DFT results

1. Ga-Zn-O in the amorphous phase (Ga:Zn at. ratio 2:1), O atom (bonded to 2 Ga and 1 Zn; 3.19 Å from the defect) at interstitial H (charge +1; as a hydroxyl; nearest metals Ga at 2.4 Å, Zn at 2.5 Å, Ga at 2.5 Å, Ga at 2.6 Å and Zn at 3.3 Å): DFT-r2SCAN (remark: not checked against measurements; a learned potential made the glass; without the cell's charged background, about 0.2 eV higher per unit of positive charge; with the core hole its sign may differ) initial-state ΔBE(O 1s) vs. the O mean in the defect-free film 0.45 eV, initial-state O 1s core-level binding energy shift relative to the same atom in the defect-free structure 0.10 eV
2. RuSi in Pm-3m, Li migration by the interstitial mechanism: PBEsol on r²SCAN geometries (remark: not checked against measurements) migration barrier in all three dimensions 0.20 eV, solution energy at the highest saddle point, relative to bulk Li 5.44 eV, true interstitial energy above the ground-state configuration on a host lattice site 0.20 eV, E_m for the direct interstitial mechanism, solute never residing on a host site 0.15 eV